First-principles data

With r²SCAN+rVV10, we obtain for a monoclinic XeF4 (11-1)/tetragonal PrOI (001) junction a work of separation per unit area of 0.150 J m⁻², a shortest nearest-neighbor distance across the interface of 3.14 Å and a potential step due to the interface dipole of 0.0255 eV.